Computed values

According to r2SCAN meta-GGA, HfN4ScZr2 (space group P2/m) has a shear modulus of elasticity of 172 GPa, a modulus of elasticity in tension of 421 GPa, a lateral contraction ratio ν of 0.22, a mass per unit volume of 8.16 g cm⁻³, a bulk modulus (K) of 255 GPa and an elastic anisotropy index Aᵁ of 0.14.
According to r2SCAN meta-GGA, BaCu3Zn (space group P21/m) has an average Bader charge of Ba of 1.26 e, an average Bader charge of Cu of -0.35 e and an average Bader charge of Zn of -0.22 e.
At the r2SCAN meta-GGA level, Ba2IrO4 (space group I41/acd) shows an average Bader volume of Ba of 22.7 Å^3, an average Bader volume of Ir of 11.9 Å^3 and an average Bader volume of O of 12.7 Å^3.
At the r2SCAN+rVV10 level, Br8Ga2Mg3 (space group C2/m) shows a hole mass 10° off the a-axis of 0.60 m₀, a hole effective mass mh* at 10° from the (001) normal of 1.6 m₀ and a hole effective mass along [010] of 2.0 m₀.